Computed values

quartz (silicon dioxide) (P3121, No. 152), +2.4% biaxial strain parallel to (0001)
functional: PW91
remark: doubtful
hole conductivity effective mass (directional harmonic mean): 3.382 m_e

Cd3ZnSe4 (Pm, No. 6)
functional: PBEsol
hole conductivity effective mass (directional harmonic mean): 0.186 m_e

Cd5S4Se (Imm2, No. 44), uniaxial [001] strain of +1.2%
functional: PBEsol
hole conductivity effective mass (directional harmonic mean): 0.261 m_e
strain energy per atom: 0.270 meV/atom
uniaxial stress (+ tensile, − compressive): 0.334 GPa

ScSi2NbO8 (I-4m2, No. 119)
functional: RPBE
hole conductivity effective mass (directional harmonic mean): 2.532 m_e

YScGaN3 (P3m1, No. 156)
functional: LDA
hole conductivity effective mass (directional harmonic mean): 0.670 m_e
Voigt–Reuss–Hill shear modulus: 88.78 GPa
Young's modulus (Voigt–Reuss–Hill average): 233.3 GPa
elastic tensor component C11: 367.7 GPa
elastic tensor component C12: 150.3 GPa

Al7Ga2P3As6 (Cm, No. 8), uniaxial [100] strain of -4.5%
functional: LDA
hole conductivity effective mass (directional harmonic mean): 0.231 m_e

Zn2STe (R3m, No. 160), under biaxial strain of +1.6% in the (0001) plane, other dimensions fixed
functional: PBE+D3
remark: doubtful: the gap is so narrow that the bands may be inverted
hole conductivity effective mass (directional harmonic mean): 0.180 m_e

In2O3 (indium(III) oxide) (Pbcn, No. 60), sheared by +6.75% between the [010] and [100] axes
functional: BLYP
remark: doubtful
hole conductivity effective mass (directional harmonic mean): 2.833 m_e

PbSi4C7 (P-6, No. 174)
functional: PBE+D3
remark: doubtful: the gap is so narrow that the bands may be inverted
hole conductivity effective mass (directional harmonic mean): 0.106 m_e

Th2CeO6 (Immm, No. 71), uniaxial [001] strain of -0.8%
functional: r2SCAN+D4
remark: doubtful
hole conductivity effective mass (directional harmonic mean): 1.277 m_e

HfSi3C4 (P3m1, No. 156), under an applied pressure of 5 GPa
functional: r2SCAN
hole conductivity effective mass (directional harmonic mean): 2.335 m_e

Pb3HfZrTiO9 (P3m1, No. 156)
functional: revPBE
remark: doubtful
hole conductivity effective mass (directional harmonic mean): 0.736 m_e

K2TaSbO6 (P4/mmm, No. 123), uniaxial [110] strain of +2%
functional: r2SCAN
remark: doubtful
hole conductivity effective mass (directional harmonic mean): 1.225 m_e

LaBiAl2O6 (P4/mmm, No. 123)
functional: PBEsol
remark: doubtful
hole conductivity effective mass (directional harmonic mean): 1.194 m_e

GeHf5N8 (I-4, No. 82), -2.25% biaxial strain parallel to (001)
functional: mBJ
hole conductivity effective mass (directional harmonic mean): 1.642 m_e

marshite (copper iodide)
functional: PBEsol+D3(BJ)
hole conductivity effective mass (directional harmonic mean): 0.368 m_e
expt.: hole mass = 1.4 m_e (from emission band temperature shift, exciton-electron collision emission)